Simulation summary

## NiF3 (space group P6/mmm)
r2SCAN+U results
magnetic moment per atom: 0.25 μ_B/atom

## YLuLi2O4 (space group Pmc2_1)
hybrid DFT (HSE06) results
magnetic moment per atom: 0.00 μ_B/atom

## BiBr3 (space group P2_13)
DFT-PBE results
magnetic moment per atom: 0.00 μ_B/atom

## IrCa2 (space group Cmce)
DFT (r2SCAN) results
magnetic moment per atom: 0.00 μ_B/atom